Compound; Space group; System; Functional; Remark; Result
Na4AlGaF10; C2/m, #12; +5.4% shear, axes [100] and [010]; CAM-B3LYP; -; "onset of strong absorption (10 per μm) 12.25 eV; reflectance at 589 nm 1.386 %; refractive index at 589 nm 1.267; extinction coefficient at 589 nm 0.000; refractive index at 193 nm 1.292; extinction coefficient at 193 nm 0.000"
Hf2OsPdP2; P-4m2; -; PBEsol; -; energy of formation -0.7 eV per atom
ordered CdS0.8Se0.2; I4/m, #87; uniaxial strain ∥ [001]: +2%; LDA; -; "reflectance at 589 nm 32.66 %; refractive index at 589 nm 3.654; extinction coefficient at 589 nm 0.213; refractive index at 193 nm 1.458; extinction coefficient at 193 nm 2.025"
VSn3S2Se6; P3m1, #156; -; r²SCAN+rVV10; -; "density 5.402 g/cm³; mean distance to the nearest neighbour 2.622 Å; lattice constant a 3.730 Å; lattice constant c 24.11 Å; mean distance from the V site to its 6 nearest neighbours 2.516 Å"
WAlSe4; Cmmm, #65; -; PBEsol; -; density of states within about 0.2 eV of the Fermi level 0.702 states/eV per atom
Chevrel-phase Mo3Te4; -; +2% uniaxial deformation along [0001], cell otherwise fixed; PBEsol; -; "energy relative to the unstrained cell 1.692 meV/atom; uniaxial stress, positive in tension 1.095 GPa"
MAX-phase V2GaC; -; uniaxial strain ∥ [1-100]: +0.5%; PET-MAD-S 1.6 (machine-learned potential); -; "energy relative to the unstrained cell 0.214 meV/atom; uniaxial stress, positive in tension 1.203 GPa"
SnPt2S3Se3; P3m1, #156; -; r²SCAN+D3(BJ)-ATM; -; volume 22 Å³ per atom
HfFeCoSi; P4_222, #93; -; PET-OMat-S (machine-learned potential); -; "elastic constant C44 78.64 GPa; Poisson's ratio (Hill average) 0.391"
Mg6GeO8; Fm-3m, #225; -; rigid-ion Morse (force field); -; "shear modulus (Hill average) 86.12 GPa; Young's modulus (Hill average) 216.2 GPa; elastic constant C11 242.8 GPa; elastic constant C12 99.43 GPa; elastic constant C44 97.33 GPa; Poisson's ratio (Hill average) 0.255"
InPb2; I4/mmm, #139; -; PBEsol; -; lowest optical phonon at the zone centre (negative if imaginary) 28.31 cm⁻¹
Pb7STe6; C2/m; -0.5% biaxial strain in the (001) plane; GFN1-xTB (tight binding); -; volume 29 Å³ per atom
NbS2H; R3m; -; PBEsol+DMFT; -; "largest lasting moment of a d shell in the paramagnet 0.002 μB; largest instantaneous moment of a d shell 1.643 μB"
Mg3Dy; Fm-3m, #225; -; rMS-RPBEl; not the ground state; "density of states within about 0.2 eV of the Fermi level 2.318 states/eV per atom; mean Fermi velocity 1.383 10⁵ m/s; spin polarisation near the Fermi level -84.26 %; largest spin moment on one atom 4.533 μB"
Mo3Co2NiSi3; P3m1, #156; -; AM05; doubtful: it includes the strain energy of another functional's geometry; energy of formation 0.0 eV per atom
Ti6IrCo; I4/mmm, #139; -; MACE-MPA-0 (machine-learned potential); -; energy of formation -0.4 eV per atom